ordered Mg₀.₅Zn₀.₅Te [#122], +1% biaxial strain in the (110) plane, other dimensions held by PET-OMAD-S (machine-learned potential) → frequency of the lowest Γ-point optical mode (negative values denote imaginary frequencies) 52.44 1/cm